DFT results

| compound | space group | functional | remark | result |
|---|---|---|---|---|
| orthorhombic Sn2CaSrO6 | Pmn21, #31 | GW (G0W0 from r2SCAN) | - | theoretical energy band gap 4.41 eV |
| monoclinic PaCs5S5 | C2, #5 | r2SCAN+rVV10 | - | occupied S 3p band center relative to the valence band maximum -1.03 eV |
| rhombohedral ZrSrF6 | R-3m, #166 | r2SCAN meta-GGA | - | NN Zr–F separation 2.01 Å; NN Sr–F separation 2.64 Å |
| hexagonal Co6PaSi4 | P-6m2, #187 | r2SCAN meta-GGA | - | formation energy from the elements -0.52 eV/atom |
| tetragonal In4Pt3Ba | P4/mmm, #123 | r2SCAN meta-GGA | - | Ba 5d contribution to N(EF) in states per eV per Ba atom 0.55; Pt 5d contribution to N(EF) in states per eV per Pt atom 0.29; In 5s contribution to N(EF) in states per eV per In atom 0.079; In 5p contribution to N(EF) in states per eV per In atom 0.42 |
| tetragonal Sn3ZnAu4Ca2 | P-4m2, #115 | r2SCAN meta-GGA | - | Vzz at the Ca nucleus 0.91 ×10²¹ V/m²; quadrupole asymmetry parameter for calcium 0.37; modulus of the calcium nuclear quadrupole coupling e²Qq/h 0.901 MHz; maximum calcium nuclear quadrupole resonance (NQR) frequency 0.190 MHz; Vzz at the Zn nucleus -0.03 ×10²¹ V/m² |
| hexagonal Zn3Pt2NiZr3 | P-62m, #189 | r2SCAN meta-GGA | - | NN Ni–Zn separation 2.48 Å; NN Pt–Zn separation 2.70 Å; NN Zr–Pt separation 2.78 Å |
| monoclinic Mg3FeAl12Si4O36B4 | Pm, #6 | r2SCAN+U | - | energy above the convex hull 0.0 meV/atom; ρ 3.00 g cm⁻³ |
| orthorhombic RuTaSi | Pnma, #62 | r2SCAN meta-GGA | - | ωp 3.14 eV; vF,rms 2.92 ×10⁵ m/s; ρλ 16.0 ×10⁻¹⁶ Ω m²; ωp,min 2.51 eV; Drude plasma energy (maximum over directions) 3.80 eV; ρλ product along the best axis 12.1 ×10⁻¹⁶ Ω m² |
| monoclinic CrZnTlSe3 | P21/m, #11 | r2SCAN meta-GGA | - | energy above the convex hull 48 meV/atom; E_coh 3.16 eV/atom; ρ 6.30 g cm⁻³; E_form (SOC) -0.692 eV/atom |
| orthorhombic Hg4Na4K3 | Immm, #71 | r2SCAN meta-GGA | - | Bader volume averaged over K sites 26.5 Å3; Bader volume averaged over Na sites 13.8 Å3; Bader volume averaged over Hg sites 62.1 Å3 |
| orthorhombic Al2Au6Ag | Amm2, #38 | r2SCAN meta-GGA | - | product of resistivity and electron mean free path along the least favourable axis 17.1 ×10⁻¹⁶ Ω m² |
| trigonal Mn2BrF3 | P-3m1, #164 | HSE06 hybrid DFT | - | highest Mn on-site moment magnitude within atom-centered spheres 4.33 μ_B |
| CrCoNiRh | Pmmm | r2SCAN meta-GGA | metallic, and in good metals electrons carry most of the heat | B/G 1.58; longitudinal sound velocity 6.02 km s⁻¹; transverse speed of sound 3.53 km s⁻¹; Debye velocity 3.91 km s⁻¹; θD 507 K; κL,min 1.4 W m-1 K-1 |
| Hf3Zr3GeSb2 | P-62m | r2SCAN meta-GGA | - | compression modulus 128 GPa |
| C13H7Cl2F4Hg2NO2 | P21 | r2SCAN+rVV10 | - | number of electrons in occupied 2p states per F atom 5.2; occupied F 2p band center relative to the valence band maximum -5.94 eV |
| monoclinic Au4Cu3Mg2 | C2/m, #12 | r2SCAN meta-GGA | - | average volume per atom 15.4 Å^3/atom |
| tetragonal Al4Fe2Sc | I4/mmm, #139 | r2SCAN meta-GGA | - | Bader volume averaged over Sc sites 11.7 Å3; Bader volume averaged over Fe sites 16.7 Å3; Bader volume averaged over Al sites 14.7 Å3 |
| orthorhombic Ga4InZn2 | Immm, #71 | r2SCAN meta-GGA | - | volume-normalized absorption cross section of a small nanosphere in water (400–700 nm) 4.1 μm²/μm³; volume-normalized absorption cross section of a small nanosphere in water (700–1350 nm) 1.3 μm²/μm³ |
| monoclinic AlAu11Ca | C2/m, #12 | r2SCAN meta-GGA | - | average volume per atom 18.8 Å^3/atom |
| monoclinic Li5NaBr6 | C2/m, #12 | r2SCAN meta-GGA | - | NN Li–Br separation 2.68 Å; NN Na–Br separation 2.87 Å |
| orthorhombic Li4Br3Cl | Pmn21, #31 | r2SCAN shifted to the HSE06 gap | - | direct optical absorption onset E_onset at 1 μm⁻¹ 6.38 eV; theoretical onset–gap separation (E_onset − E_gap) 0.03 eV; direct optical absorption onset E_onset at 10 μm⁻¹ 6.97 eV; direct absorption coefficient at 589 nm 0.00 per μm; ideal solar conversion efficiency of a 0.5 micron thick PV cell without phonon-assisted absorption 0.0 % |
| cubic SnV6Ge | Pm-3, #200 | r2SCAN meta-GGA | - | D(EF) 1.30 per eV per atom |
| ScCrAsO6 | P42nm | r2SCAN+U | - | average volume per atom 10.1 Å^3/atom |